Simulation summary

1. Ta3Te (Pm-3n, #223): DFT (LDA) lowest q = 0 optical phonon frequency ν_opt (minus sign if imaginary) 90.18 cm^-1
2. Rb2ZrBr6 (I4/m, #87): DFT-r2SCAN lowest q = 0 optical phonon frequency ν_opt (minus sign if imaginary) 16.74 cm^-1, mean high-frequency relative permittivity 3.230, zero-frequency electronic refractive index (directional average) 1.797, optical anisotropy Δn (ne − no) -0.005